DFT results

a rutile TiO2 supercell (8 formula units) with 1 Zr substituting for Ti (monodomain P1 phase at 0 K, epitaxially strained in the (101) plane to match MoO2, ideal rutile parent axes, fixed-strain conditions) was studied in LDA (remark: the same calculation in r2SCAN+rVV10 missed its lab check; for one orientation of the dopants; the cell is polar, so this may be a frozen ferroelectric's response; r2SCAN+rVV10 missed a lab check of how strain shifts anatase's soft mode; undoped rutile TiO2 comes out much too soft), where its field-induced polarization perpendicular to the film at 1 MV/cm, for the softer field polarity equals 12.80 μC/cm2 and its energy-storage density W at 1 MV/cm normal to the film in the softer sense equals 6.35 J/cm³.

Within PBEsol, perovskite-phase SrTiO3 with La occupying 1 of the Sr sites and Al occupying 1 of the Ti sites in 4 formula units (lowest arrangement found, (111) film at +2% biaxial strain, space group P1, pseudocubic axes a ≤ b ≤ c, single domain at 0 K and fixed strain) (remark: the same calculation in r2SCAN+rVV10 missed its lab check; functionals disagree on how polar it is; for one orientation of the dopants; seems to include a switch that may be irreversible; the cell is polar, so this may be a frozen ferroelectric's response; r2SCAN+rVV10 missed a lab check of how strain shifts anatase's soft mode; omits the quantum motion that keeps real SrTiO3 non-polar) is found to have a field-induced polarization perpendicular to the film at 1 MV/cm, for the softer field polarity of 16.99 μC/cm2 and an energy-storage density W at 1 MV/cm normal to the film in the softer sense of 7.93 J/cm³.